[GGA-PBEsol] MgN6Zr5 (space group C2/m), Fe as a dilute alloying solute: ΔH_sol(Fe on Zr site) = 1.44 eV, heat of solution of iron on the zirconium sublattice at the solubility limit = 1.44 eV, volume change per Fe atom substituting for Zr = -3.4 Å^3